First-principles data

Compound & Space group & Functional & Remark & Mixing enthalpy with respect to F-43m MgZnIn and F-43m MgCdIn [meV/atom] \\
\hline
Mg2ZnCdIn2 & P-4m2 & DFT (LDA) & doubtful: it includes the strain energy of another functional's geometry & -1.084 \\
Mg4ZnCd3In4 & P-43m & optB88-vdW & doubtful: it includes the strain energy of another functional's geometry & -1.267 \\